DFT results

When AgGdOTe in P4/nmm is calculated with GGA-PBEsol, the incompressibility is 77 GPa.

When Ni5Ta in P-62m is calculated with EAM (force field), the incompressibility is 189 GPa.